First-principles data

Sr-site-substituted SrTiO3 in the perovskite structure (1 Ba per 8 f.u.), no external stress; DFT-PBEsol (remark: not checked against measurements); formation energy relative to 0.875 perovskite SrTiO3 + 0.125 perovskite BaTiO3 11.4 meV per formula unit